formula; symmetry; system; functional; remark; conduction-band effective mass [m_e]
CuSe2Cl; P21/c; sheet, 5 layers; r2SCAN+D3(BJ)-ATM; -; 0.92
Cs4Pd2TeSe3; Pm; -; r2SCAN+D3(BJ); -; 1.31
CaBiTeSeBr; C2/m; -; r2SCAN; -; 0.28
triclinic Cd2Zn2Hg2S5Te; No. 1; -; r2SCAN; -; 0.12
monoclinic Fr4Mg2SeS3; No. 8; -; r2SCAN; -; 0.25
tetragonal Zr2Au2AlGa; No. 115; -; HSE06; -; 0.35
monoclinic Ca3Sn2PbHg3O6Cl6; No. 8; -; HLE16; -; 1.15
trigonal Ba3Hf2MnO9; No. 164; -; PBEsol; doubtful; 0.97
tetragonal NaAg2AsO4; No. 121; -; r2SCAN; -; 0.33
monoclinic Cs3IrF6; No. 12; -; r2SCAN; doubtful; 1.85
monoclinic SrPb2B3P3O15; No. 5; -; r2SCAN; doubtful; 1.53
monoclinic K3NbO2SeS; No. 8; -; PBEsol; -; 1.09
rhombohedral La2YScO6; No. 146; -; LAK; -; 0.81
monoclinic MnPdO4; No. 12; 2D form, number of layers: 1; HSE06; not the ground state; 0.72
rhombohedral CaMgP2Se6; No. 146; 2D form, layer count 2; MGGAC; -; 0.47
monoclinic Li4ZrTiO6; No. 5; -; LDA; -; 1.00
BaY2O4; Fd-3m; -; r2SCAN; -; 0.47
cubic ordered Mg0.25Cd0.75Se; No. 215; -; PBEsol; -; 0.09
RbAuS2; Cmcm; -; r2SCAN; -; 0.62
Cu2MoSe4; I-42m; sheet, 3 layers; optPBE-vdW; -; 0.91
KIBr2; R-3m; -; PBEsol; -; 0.69
monoclinic Sb2Te2O7; No. 12; -; PBEsol; -; 0.69
beta-InSe; -; 2D form, layer count 2; rev-vdW-DF2; -; 0.15
monoclinic Rb5TlCl2Br4; No. 8; -; PBEsol; -; 0.60